Computed values

substitutional Cd on the B site next to V_N in suspended monolayer h-BN | r2SCAN+rVV10 (remark: the conduction band edge is a weakly bound state; such values missed their lab check) | donor ionization energy (0/+) 5.71 eV | transition level ε(-/0) measured down from the CBM 0.95 eV
interstitial hydrogen in amorphous indium antimony oxide (In:Sb = 5:1), mean across sites | hybrid DFT (HSE06) (remark: a learned potential made the glass; not checked against measurements; the RPA puts such levels lower in energy) | (+1/-1) CTL below the CBM (hydridic H only at charge -1) -1.46 eV